Compound  Symmetry  Case  Theory  Remark  Result
thermal ALD TiSi<sub>2</sub> (substrate: C49-TiSi<sub>2</sub>(021) with a < c < b, termination: Si, pulse order: TiCl<sub>4</sub>, SiH<sub>3</sub>N(CH<sub>3</sub>)<sub>2</sub>)  -  doses: 10 Pa for 2 s then 100 Pa for 10 s, with 5 s purges  a mean-field microkinetic model on optB88-vdW//rev-vdW-DF2 (worse than guessing on published processes)  this model missed its lab check; no growth of TiSi2, with solid C favoured; that may be false, as this functional puts deposition too far uphill  net Si gain per ALD cycle at a substrate temperature of 400 °C 0.019 atoms/nm²; net Ti gain per ALD cycle at a substrate temperature of 400 °C 0.0097 atoms/nm²
am-InGaZnO<sub>4</sub>  -  Ga atom (neighbours O at 1.88, 1.90, 1.96 and 2.00 Å; H at 1.68 Å; nearest metal In at 2.95 Å; 1.68 Å from the defect) at an O vacancy holding two H (charge +2; as one H on metal and a hydroxyl; the missing O was bonded to 2 In, 1 Ga and 1 Zn; nearest metals Ga at 2.0 Å, In at 2.2 Å, Zn at 2.5 Å, In at 2.5 Å and Zn at 3.2 Å)  LAK ΔSCF on r2SCAN geometries  not checked against measurements; a learned potential made the glass; without the cell's charged background, about 0.2 eV higher per unit of positive charge  Ga 2p XPS binding energy shift vs. the mean over Ga atoms in the defect-free film 0.13 eV
formation of MoCl<sub>4</sub>⁺ by gas-phase elimination of atomic H from the rearranged molecular ion MoHCl<sub>4</sub>⁺  -  -  ωB97M-V//ωB97X-D3(BJ)  not checked against measurements  dissociation energy D_0 2.14 eV
the Σ33 (441)[1-10] symmetric tilt grain boundary in CsCl-type IrAl  -  -  r2SCAN + Landauer transport  this method missed its lab check on pure metals' clean boundaries; may not be converged  specific resistance 7.98 fΩ m²; average reflection probability R 71.2 %; conductance per area from the Landauer formula 0.08919 ×10¹⁵ S/m²
Au  -  cell and coordinates from the r²SCAN meta-GGA  LAK + Boltzmann transport with a constant mean free path  not checked against measurements  transverse orbital magnetoresistance Δρ/ρ at Bλ = 100 T nm (averaged over three axes) 0.042 %; transverse orbital magnetoresistance Δρ/ρ at Bλ = 1000 T nm (averaged over three axes) 2.3 %; longitudinal orbital MR (three-axis average, field × mean free path = 100 T nm) 0.082 %; longitudinal orbital MR (three-axis average, field × mean free path = 1000 T nm) 4.4 %
β-Si<sub>3</sub>N<sub>4</sub>(0001) with mixed OH/NH termination (6.0 and 6.0 groups per nm², respectively)  -  bis(cyclopentadienyl)dimethylhafnium adsorbed, A = 1.50 nm² per cell  ωB97M-V//r2SCAN+rVV10  not checked against measurements; the slab has a lower form  non-dissociative adsorption energy (negative if bound) -0.78 eV
bare (0001) face of cobalt  -  bis(cyclopentadienyl)cobalt adsorbed, supercell area 0.84 nm², p<sub>gas</sub> = 10 Pa  transition-state theory on r2SCAN+rVV10  crowded by its periodic images; the adsorbed molecule has a nearly broken bond  log10 of the equilibrium site occupancy (fraction of sites) by the intact molecule at 250 °C, neglecting reactions 0.0
Ta  Im-3m  silver hopping between interstitial positions  r2SCAN  not checked against measurements  transition-state solution energy of Ag, highest saddle, vs. elemental bulk Ag 5.35 eV
ZrO<sub>2</sub>(-111) (monoclinic, hydroxylated, bridging OH at 4.5 nm⁻²)  -  surface O atom (bonded to 3 Zr, and to Zr of the adsorbate; 1.0 Å below the adsorbate-free surface's top heavy atom) beside the adsorbed product of the step O-Zr(NEtMe)3* + H2O → O-Zr(NEtMe)2(OH)* + HNEtMe (earlier: Zr(NEtMe)4 binds at O-H and loses NEtMe as HNEtMe), adsorption density 0.75 nm⁻²  HSE06 ΔSCF on r2SCAN+rVV10 geometries  its lab check passed, but had no case like this; the product may have lower forms  O 1s XPS binding energy referred to the vacuum level of the surface before adsorption and calibrated to a single measured peak 534.60 eV; oxygen 1s core-electron binding energy shift (ΔCEBE) from the same level in the substrate -0.03 eV
gaseous Sc(SiMe3)3  -  -  PBE0-D3(BJ)  -  Sc-Si bond length (central atom to ligand) 2.727 Å; IAO net atomic charge on the central scandium atom 1.01 e; QTAIM atomic charge q(Sc) at the central atom 1.51 e
amorphous In-Zn oxide (In:Zn = 1:3)  -  O atom (neighbours Zn at 1.97 Å (which has 4 O), Zn at 2.01 Å (4 O), Zn at 2.01 Å (4 O), Zn at 2.07 Å (4 O); 2.76 Å from the defect) at interstitial H (charge -1; as H on metal; nearest metals Zn at 1.6 Å, Zn at 1.9 Å, In at 2.7 Å, Zn at 2.9 Å and Zn at 2.9 Å)  HSE06 ΔSCF on r2SCAN geometries  not checked against measurements; a learned potential made the glass; usually not the lowest form at this charge; includes a lasting rearrangement of the glass; without the cell's charged background, about 0.2 eV higher per unit of positive charge  O 1s XPS binding energy shift vs. the mean over O atoms in the defect-free film -0.48 eV
chromium–manganese neutral-atom pair in isolation  -  b = 0 trajectory on the lowest electronic state found, as a function of relative translational energy  scalar-relativistic ωB97M-V  not checked against measurements  turning-point distance for a collision energy of 1 eV 1.892 Å; turning-point distance for a collision energy of 3 eV 1.611 Å; turning-point distance for a collision energy of 10 eV 1.282 Å; turning-point distance for a collision energy of 30 eV 1.094 Å; turning-point distance for a collision energy of 100 eV 0.878 Å; turning-point distance for a collision energy of 300 eV 0.688 Å
boron–indium neutral-atom pair in isolation  -  lowest state found, E(AB) − E(A) − E(B)  scalar-relativistic r2SCAN  not checked against measurements  interaction energy ΔE<sub>int</sub> at 1.5 Å 4.177 eV; interaction energy ΔE<sub>int</sub> at 1.6 Å 1.891 eV; interaction energy ΔE<sub>int</sub> at 1.8 Å -0.694 eV; interaction energy ΔE<sub>int</sub> at 2 Å -1.701 eV
amorphous mixed oxide of indium, gallium and zinc in the atomic proportions 3:1:1  -  In atom (bonded to 6 O; to 5 O without the defect; 2.70 Å from the defect) at interstitial H (charge -1; as H on metal; nearest metals Zn at 1.6 Å, Zn at 1.7 Å, In at 2.6 Å, In at 2.7 Å and In at 3.5 Å)  r2SCAN  such values missed their lab check, which had only other elements; a learned potential made the glass; usually not the lowest form at this charge; includes a lasting rearrangement of the glass  C_Q(¹¹⁵In) -266 MHz; EFG tensor asymmetry 0.78
TiI adsorbed on Al-terminated Al3Ti(110)  -  -  r2SCAN+rVV10//rev-vdW-DF2  the same calculation in rev-vdW-DF2 missed its lab check  formation energy relative to Ti(s), HI(g) and H<sub>2</sub>(g) -1.94 eV
SiH2I2 adsorbed on bare Rh(111)  -  coverage 1.01 per nm², reacted: split into SiH (on Rh), H (on Rh) and 2 × I (on Rh), 1 Si-H and 2 I-Si bonds opened  vdW-DF2  -  closest bonding distance of adsorbate Si to surface Rh 2.33 Å
surface step TiCl* + H* → Ti* + HCl* on TiN(100) terminated by both N and Ti  -  -  harmonic transition-state theory on optB88-vdW//rev-vdW-DF2  the same calculation in rev-vdW-DF2 missed its lab check on barriers; the saddle is only one stage's, and another may be higher; freeing the products takes more than this barrier; DFT didn't follow the whole path; a reactant or product has no intact minimum  log10 of the forward rate constant in s⁻¹ at 200 °C, per site at unit coverages -9.0; log10 of the forward rate constant in s⁻¹ at 300 °C, per site at unit coverages -4.9; log10 of the forward rate constant in s⁻¹ at 400 °C, per site at unit coverages -2.1
amorphous mixed oxide of indium, gallium and zinc in the atomic proportions 2:1:2  -  O atom (neighbours Zn at 2.00 Å (which has 4 O), Zn at 2.03 Å (4 O), In at 2.08 Å (4 O), In at 2.20 Å (5 O); 2.93 Å from the defect) at an O vacancy (charge 0; the missing O was bonded to 2 In and 2 Zn; nearest metals Zn at 1.8 Å, In at 1.9 Å, Zn at 2.2 Å, In at 2.5 Å and In at 2.9 Å), 1 eV line broadening, absolute energy scale set by the measured peak of ZnO  r2SCAN with a full core hole  such values missed their lab check; a learned potential made the glass; it may ionize in a larger cell  photon energy at which the O K-edge absorption cross section first reaches 0.25 Mb 531.88 eV; O K-edge XAS intensity-weighted average energy (IWAE, 528–548 eV) 538.59 eV; O K-edge NEXAFS peak position (1st of 4) 533.3 eV; O K-edge XAS peak position (peak 2 of 4) 535.9 eV; energy of the 3rd of 4 peaks in the O K-edge XAS spectrum 543.1 eV; position of the 4th of 4 absorption peaks at the O K edge 547.4 eV
the gas-phase reaction Sb(NMe2)3 → Sb(NMe2)2 + NMe2  -  -  r2SCAN-D4//PBE0-D3(BJ)  not checked against measurements  enthalpy of bond dissociation at 298 K 205.8 kJ/mol
gas-phase ion-pair formation e⁻ + EtNH2 → CH2NH2⁺ + CH3⁻ + e⁻  -  parent molecule: ethylamine  CCSD(T)//ωB97X-D3(BJ)  not checked against measurements  thermochemical threshold at 0 K 9.65 eV
oxidation of the Si–H bond in SiHF<sub>2</sub>-H by H<sub>2</sub>O<sub>2</sub> in aqueous solution  -  stepwise oxidation mechanism, 3 additional explicit waters, etchant concentration 1 mol/L  DLPNO-CCSD(T)/CBS//B3LYP-D4 plus ωB97M-V/SMD solvation  this method missed its lab check; the change with temperature is unreliable  log10 of the per-bond transition state theory rate in s⁻¹ at 80 °C in 1 M etchant -1.6
Si  -  Al<sub>Si</sub> center  r2SCAN  may be far off, from a poor partition  Q<sub>Bader</sub>(Al), q = 0 1.96 e; Q<sub>Bader</sub>(Al), q = -1 2.00 e
an isolated pair of neutral K and Ca atoms  -  lowest electronic state found, relative to the separate atoms  scalar-relativistic r2SCAN  not checked against measurements  interaction energy ΔE<sub>int</sub> at 1.1 Å 67.52 eV; interaction energy ΔE<sub>int</sub> at 1.2 Å 48.27 eV; interaction energy ΔE<sub>int</sub> at 1.3 Å 34.77 eV; interaction energy ΔE<sub>int</sub> at 1.4 Å 25.22 eV; interaction energy ΔE<sub>int</sub> at 1.5 Å 18.36 eV; interaction energy ΔE<sub>int</sub> at 1.6 Å 13.45 eV
polar orthorhombic (Pca21) ZrO<sub>2</sub> with Sn on 12.5% of the cation sites  -  stress-free, one SQS (Zr<sub>28</sub>Sn<sub>4</sub>O<sub>64</sub>), homogeneous switching, polar layers become spacers and spacers become polar  r2SCAN+rVV10  this method missed its lab check; another path to the same state is lower; real films switch at far lower fields  theoretical intrinsic coercivity from the steepest slope of the polarization-reversal path, forward 10.5 MV/cm; intrinsic coercive field for backward switching, from the steepest slope of the energy path 10.5 MV/cm